DFT results

r2SCAN predicts that Ba2CaIrO6 (Fm-3m) has a bulk modulus of 122 GPa.